Simulation summary

Compound & Symmetry & Theory & Excess of the minimum direct energy gap over Eg (DFT, TASK functional) [eV] \\
\hline
YSb₃Se₆ & Pm & TASK & 0.14 \\
rhombohedral barium titanate & - & TASK & 0.38 \\
Sc₂CO & R-3m & TASK & 0.58 \\
Ca6La6ScGa6Al6Hf6SbO48 & P1 & TASK & 0.05 \\
ZnBe₃Te₄ & I-43m & TASK & 0.00 \\
GaGeAs₂ & P-3m1 & TASK & 0.03 \\
BeSiN₂ (beryllium silicon nitride) & P-4m2 & TASK & 0.14 \\
NbO(PO4) & Cc & TASK & 0.14 \\
K₇Mg₇H₈F₁₃ & P-4m2 & TASK & 0.71 \\
willemite-II Si3N4 & I-43d & TASK & 0.21 \\
AgCuIn₂S₄ & Pc & TASK & 0.00 \\
MgZn2As2 & P-3m1 & TASK & 0.45 \\
B1 magnesium telluride & - & TASK & 1.95 \\
In₂GeSe₄ & P6₃mc & TASK & 0.59 \\
ZnSiO₃ (zinc metasilicate) & R3c & TASK & 0.00 \\
CaZnO2 & P3m1 & TASK & 0.00 \\
ordered BaSn₂Te₂.₅S₀.₅ & P-3m1 & TASK & 0.00 \\
Y₂S₃ (yttrium sulfide) & R-3c & TASK & 0.23 \\
HfNbWO₆(AsO₄) & P2 & TASK & 0.02 \\
GaN (gallium nitride) & P4₂/mnm & TASK & 0.00 \\
ZnSb₂O₄ (zinc antimonite) & C2/m & TASK & 0.00 \\
AgNbO3 & R3c & TASK & 0.08 \\
Na₂ScInS₄ & R-3m & TASK & 0.29 \\
ScAl₅C₄O & R3m & TASK & 0.81 \\